## Al3 Sc4 Ti1 [P4/mmm, #123], neutral antisite Ti on the Al sublattice (site 1 of 3), 32-atom cell, from the pure elements
MS-B86bl results
remark: doubtful: it includes the strain energy of another functional's geometry
energy of formation: 1.88 eV

## Co3 W1(100) surface [Pmmn, #59], 8.1 Å film
PBEsol results
WF: 5.17 eV